Compound; Space group; Method; Bulk modulus [GPa]; experimental value
Li4TaNb3O12; R3; MACE-MPA-0+D3(BJ) (machine-learned potential); 112; -
Pt; Fm-3m; rev-vdW-DF2; 271; bulk modulus = 282.7 GPa (fcc, 300 K)